Computed values

TiSi2O6 in the amorphous state, reaction Ti-O + H2O → Ti-OH + H-O of one molecule with one Ti-O bond, at one 1.81 Å bond picked as typical, with the attacked Ti bonded to 4 O, and the leaving O to 1 Si and 1 Ti at an angle of 155° to the bond, with the molecule beside it, before it reacts
functional: r²SCAN+rVV10
remark: a learned potential made the glass; other bonds change too
internuclear distance r between the attacked titanium and the leaving oxygen: 1.81 angstrom
separation between the Ti under attack and the incoming molecule's O: 2.08 angstrom
d(O_molecule–H_transferred): 0.99 angstrom
leaving O–transferred H separation: 3.57 angstrom

amorphous SrTiO3, reaction Ti-O + H2O → Ti-OH + H-O of one molecule with one Ti-O bond, at one 1.87 Å bond picked as typical, with the attacked Ti bonded to 4 O, and the leaving O to 2 Ti and 2 Sr at angles of 89°, 91° and 136° to the bond, in the product
functional: r²SCAN+rVV10
remark: a learned potential made the glass; other bonds change too
internuclear distance r between the attacked titanium and the leaving oxygen: 2.46 angstrom
separation between the Ti under attack and the incoming molecule's O: 1.96 angstrom
d(O_molecule–H_transferred): 3.21 angstrom
leaving O–transferred H separation: 0.97 angstrom

TiO2 in the amorphous state, reaction Ti-O + H2 → Ti-H + H-O of one molecule with one Ti-O bond, in the pre-reaction complex at one representative 1.92 Å Ti–O bond, attacked Ti coordinated by 6 O, leaving O by 3 Ti at 102° and 160° to that bond
functional: r²SCAN+rVV10
remark: a learned potential made the glass
internuclear distance r between the attacked titanium and the leaving oxygen: 1.92 angstrom
interatomic distance from the attacked Ti center to the attacking H of the reacting molecule: 5.77 angstrom
d(H_attacking–H_transferred): 0.75 angstrom
leaving O–transferred H separation: 4.72 angstrom